Crystal	Space group	Case	Method	Remark	Mean distance to the closest neighbouring atom [Å]	Distance between the top and bottom atomic planes of the slab [Å]	Smallest interatomic separation [Å]
Y3Zn2Si4	C2/m	(001) surface, 15.7 Å film	DFT-r2SCAN	-	2.568	14.00	2.332
VRu2Zn	Fm-3m	(110) surface, 8.4 Å film	DFT-r2SCAN	-	2.467	6.988	2.402
Ba₂Au₂Sn	Immm	(1 0 0) face, d_slab = 9.5 Å	DFT-r2SCAN	-	2.995	7.527	2.697
Y₅Ir₄Ni	P4/mmm	(1 1 0) face, d_slab = 4.7 Å	DFT-r2SCAN	-	2.729	2.568	2.539
Y2Pt2Bi	P4/mbm	(100) surface, 3.9 Å film	DFT-r2SCAN	-	2.919	2.901	2.855
Nb₂Ni₂GeSi	Pmc2₁	(1 1 0) face, d_slab = 9.8 Å	DFT-r2SCAN	-	2.382	8.626	2.214
MgPb4S4Se	C2/m	(110) surface, 11.6 Å film	DFT-HSE06	-	2.659	10.70	2.433
Pd₅Sn	R32	(101̄0) face, d_slab = 6.9 Å	DFT-r2SCAN	-	2.699	5.553	2.638
MgBeSe₂	P3m1	(112̄0) face, d_slab = 5.8 Å	DFT-r2SCAN	-	2.268	4.407	2.145
NaMnCl3	R-3	(0001) surface, 12.3 Å film	DFT-HSE06	-	2.575	9.287	2.453
Cr₃Al₄	I4/mmm	(1 0 0) face, d_slab = 7.5 Å	DFT-PBEsol	doubtful	2.516	6.169	2.335
IrCu₃	R3̄m	(112̄0) face, d_slab = 7.8 Å	DFT-r2SCAN	-	2.461	6.451	2.391